{"formula": "manganese chromite", "sg": "No. 109", "xc": "revPBE", "maximum spin magnetic moment on a single atom [μ_B]": 3.745}
{"formula": "CdMg2ZnS3Se", "sg": "No. 8", "xc": "DFT-PBEsol", "ΔEf [eV per atom]": -1.01}
{"formula": "WHf2TiO8", "sg": "No. 21", "xc": "MACE-MPA-0 (machine-learned potential)", "VRH shear modulus G [GPa]": 44.24, "polycrystalline Young's modulus (Hill) [GPa]": 121.2, "max. Γ phonon freq. (computed cell) [cm⁻¹]": 728.2, "mixing enthalpy with respect to C222 WTi3O8 and C222 WHf3O8 [meV per atom]": -1.606, "νH": 0.370, "longitudinal acoustic velocity (polycrystalline average) [km/s]": 5.412}
{"formula": "Hf2ZrCN2 (001)", "sg": "No. 139", "case": "d_slab = 20.8 Å", "xc": "DFT-PBEsol", "near-Fermi-level density of states (DOS, window half-width ≈ 0.2 eV) [states/eV per atom]": 0.243}
{"formula": "bismuth(III) sulfide", "sg": "No. 166", "case": "freestanding sheet, number of layers: 2", "xc": "HSE03", "theoretical bandgap [eV]": 1.15, "lab value": "bulk Bi2S3 (Pnma): band gap 1.3 eV (298 K)"}
{"formula": "rubidium graphite (10-10)", "sg": "No. 191", "case": "d_slab = 4.3 Å", "xc": "DFT (LDA)", "work function [eV]": 4.44}
{"formula": "wurtzite boron phosphide (10-10)", "case": "d_slab = 11.0 Å", "xc": "PET-OMat-S (machine-learned potential)", "surface formation energy [J m-2]": 1.56}
{"formula": "Cd2AlCr3S8", "sg": "No. 166", "xc": "WC", "remark": "doubtful: it includes the strain energy of another functional's geometry", "mixing enthalpy with respect to Fd-3m CdCr2S4 and Fd-3m CdAl2S4 [meV per atom]": -1.604}